Simulation summary

## TaMoN2 (space group P-3m1)
GGA-PBEsol results
density: 12.40 g/cm³
mean distance to the nearest neighbour: 2.186 Å
lattice constant a: 2.866 Å
lattice constant c: 5.742 Å
mean distance from the Ta site to its 6 nearest neighbours: 2.200 Å

## ordered Ge₁.₅Si₁.₅N₄ (space group C2)
r²SCAN results
mean distance from the Ge site to its 4 nearest neighbours: 1.844 Å

## ordered WSe₀.₂₅Te₁.₇₅ (space group P3m1)
revTPSS results
remark: doubtful
mean electron effective mass: 0.52 m_e

## cubic strontium stannate
PW91 results
calculated band gap: 0.9 eV
lab value: SrSnO3 (perovskite, Pnma): optical gap 4.06 eV